Calculated properties

According to r2SCAN and r2SCAN+rVV10, CaBr2·6H2O (P321, no. 150) has a refractive index for light polarized perpendicular to the c axis of 1.620 and a refractive index nc (E ∥ c) of 1.574.
At the r2SCAN with spin–orbit coupling level, holes in Ag2HgGeS4 (Pc) (remark: The undoped crystal's own electrons and holes change the coefficient by 10 μV/K or more up to 10¹⁹ per cm³ at 900 K, and the second set's often at heavier doping and lower temperature too. Those values hang on the gap, and on giving electrons and holes the same relaxation time. r2SCAN usually makes a gap too narrow. HSE06 gives these bands a gap of 1.54 eV) shows a S (600 K, doping 1e+18 cm⁻³) of 679 μV K⁻¹, a S (600 K, doping 1e+19 cm⁻³) of 483 μV K⁻¹, a S (600 K, doping 1e+20 cm⁻³) of 291 μV K⁻¹ and a S (600 K, doping 1e+21 cm⁻³) of 129 μV K⁻¹.
According to r2SCAN, Pt2Ge (I4/mmm, no. 139) has a ρ (I ∥ a) at 300 K of 6.9 micro-ohm cm and a c-axis resistivity at 300 K of 4.5 micro-ohm cm.
According to r2SCAN+rVV10, silver monoiodide (P6_3mc, no. 186) has an rms vibrational amplitude of silver along a single axis at T = 298 K of 0.204 Å and an rms vibrational amplitude of iodine along a single axis at T = 298 K of 0.176 Å.
According to r2SCAN, ZnPdIrCa2 (Imm2, no. 44) has an electron–phonon coupling constant λ of 0.23, a relative contribution of the three lowest phonon branches to λ of 36 %, a superconducting critical temperature Tc of 0.00 K, an anisotropic Tc of 0.00 K, a renormalized Sommerfeld coefficient γ0(1 + λep) of 5.2 mJ/(K² mol of formula units) and a density of states at the Fermi level for both spins of 0.36 per eV per atom.
At the r2SCAN level, Ca2PO4Cl (Pbcm, no. 57) (temperature: 600 K) shows a median MFP of heat-carrying phonons of 3.9 nm, a median vg (heat carriers) of 2.7 km s⁻¹ and a median τ of heat-carrying phonons of 1.4 ps.
At the HSE06 with spin–orbit coupling level, electrons in BaZnSi3O8 (P-1) shows a S (900 K, doping 1e+18 cm⁻³) of -540 μV K⁻¹, a S (900 K, doping 1e+19 cm⁻³) of -344 μV K⁻¹ and a S (900 K, doping 1e+20 cm⁻³) of -161 μV K⁻¹.
At the r2SCAN level, AuNi2Ge4 (R-3m, no. 166) shows a ρ (I ∥ a) at 300 K of 11 micro-ohm cm and a c-axis resistivity at 300 K of 27 micro-ohm cm.